DFT results

orthorhombic TaNb2W2Mo (space group No. 38) was studied in r2SCAN+SOC, where its V/N equals 17 Å³/atom.
Within WC, a neutral missing Cl atom in a sheet of AsSeCl (36-atom cell) (remark: doubtful) is found to have an IP of 5.0 eV.
Within r²SCAN, a (10-10)-oriented rhombohedral Sc4Pd2CuIn surface (space group No. 166) (4.1 Å film) is found to have a DOS within ~0.2 eV of EF of 0.998 states/eV per atom.
Ga on the Al site (next to 3 Mg and 6 Y) in trigonal MgYAl (space group No. 157) (1 in 9) was studied in SCAN+rVV10 (remark: doubtful: it includes the strain energy of another functional's geometry), where its substitution energy E_sub equals -0.6 eV.
Within GGA-PBEsol, a neutral missing S atom in tetragonal Zr2CuS4 (space group No. 141) (28-atom cell, from the pure elements) is found to have a formation energy E_f of 4.1 eV.
Within HSE, a neutral missing Ir atom (10-fold site) in hexagonal SrIr6SiAs3 (space group No. 187) (33-atom cell, from the pure elements) (remark: doubtful: it includes the strain energy of another functional's geometry) is found to have a formation energy E_f of 0.9 eV.
Rh on the Ir site (next to 4 Ir and 8 Nb) in tetragonal Nb3Ir4Zn (space group No. 123) (1 in 16) was studied in r²SCAN, where its substitution energy E_sub equals 0.2 eV.
Within PBEsol+DMFT, Mo on the Al site in cubic FeAl (space group No. 221) (1 in 16) is found to have a maximum long-time d-shell magnetic moment in the paramagnetic phase of 0.601 μB and a largest instantaneous d-shell moment m_inst of 1.726 μB.